Computed values

formula; space group; theory; remark; formation energy [eV per atom]
ScTaRuIn; P4mm; r2SCAN; -; -0.37
tetragonal Sc₂HfPd; #123; RPA@r2SCAN; -; -0.40
monoclinic Ba₃Ag₂Sb₄; #12; PBEsol; -; -0.73
InGa6N5As2; R3m; r2SCAN; -; -0.33
tetragonal Ca₂CrO₄; #139; PBEsol; -; -2.68
tetragonal BaMg₂Au₃; #123; PBEsol; -; -0.56
BaLiSeF; P4/nmm; HSE06; -; -2.65
YRh4Si6; I-42m; PET-OMat-S (machine-learned potential); -; -0.69
Ti3Se4; P63/m; SCAN+rVV10; doubtful: it includes the strain energy of another functional's geometry; -1.33
tetragonal BeAg₂PbS₄; #121; MS2; doubtful: it includes the strain energy of another functional's geometry; -0.28
tetragonal SrAuGa₆; #123; r2SCAN; -; -0.39
CeMnCuGe2; I-4m2; MACE-MPA-0 (machine-learned potential); -; -0.46